RhCu in Pm3̄m, No. 221 (at 12 GPa) was studied in PBE, where its computed electronic band gap equals 0.00 eV.
Mg₂ZnO₃ in Pmmm, No. 47 (at 6 GPa) was studied in HSE06@PBE, where its computed electronic band gap equals 4.54 eV.
Y₃InN₄ in R3̄m, No. 166 (-1.6% uniaxial strain along [0001]) was studied in LAK, where its computed electronic band gap equals 1.52 eV.
Within HSE06, ScAl₂BN₄ in Pm, No. 6 is found to have a computed electronic band gap of 3.52 eV.
HfO2 in P42/nmc (+3% uniaxial strain along [001], other dimensions held) was studied in HSE06@PBE, where its computed electronic band gap equals 6.53 eV. In the lab, unstrained HfO2 (phase not stated) shows a band gap of 6.07 eV.
Within PBE, ScLuGa₂O₆ in P3̄m1, No. 164 (at 5 GPa) is found to have a computed electronic band gap of 2.79 eV.
NiAs-type CrTe in P63/mmc (+2.25% shear strain between [11-20] and [0001]) was studied in LDA, where its computed electronic band gap equals 0.00 eV. Measurements on unstrained CrTe (B8_1 (NiAs type), P63/mmc) find a band gap of 0 eV (metallic, no gap).
Within HSE06, RbScTiO₄ in I4mm, No. 107 is found to have a computed electronic band gap of 3.69 eV.
A nanosheet of Bi₅SbSe₉ was studied in HSE06@PBE, where its computed electronic band gap equals 1.20 eV.
tetragonal PbTiO₃ (+2% biaxial strain in the (110) plane) was studied in r2SCAN0, where its computed electronic band gap equals 3.94 eV.
Ti3W2VN6 in Amm2 was studied in WC, where its computed electronic band gap equals 0.00 eV.
PbVO₄ in I4₁/amd, No. 141 was studied in HSE06, where its computed electronic band gap equals 0.00 eV.
Within HSE06@PBE, Sr₃P₄ in Fdd2, No. 43 is found to have a computed electronic band gap of 1.50 eV.
AgScF₄ in P4/mmm, No. 123 (at 16 GPa) was studied in r2SCANh, where its computed electronic band gap equals 3.63 eV.
Within LDA, ordered HfS₁.₂₅Se₀.₇₅ in Cm, No. 8 (at 4 GPa) (remark: doubtful: the gap is so narrow that the bands may be crossed or inverted) is found to have a computed electronic band gap of 0.08 eV.
Within BLYP+D3(BJ), SiO2 in P6222 is found to have a computed electronic band gap of 5.60 eV. As measured, SiO2 (amorphous, fused silica) has a band gap of 9.0 eV (298 K).